Compound  Case  Functional  Remark  Solution energy (taking up rock-salt SrO and giving off rutile TiO2) [eV per Sr]  Magnitude of the doping-induced change in the vacuum-level step [eV]
self-supporting (101)-cut sheet of tetragonal anatase (I41/amd) TiO2 made up of 6 layers of cations  2×1 surface cell, unpassivated surfaces, 1 Sr_Ti and 1 V_O per 39 Å² supercell, dopants in the central layers of the slab  r2SCAN+rVV10  not checked against measurements  1.372  0.43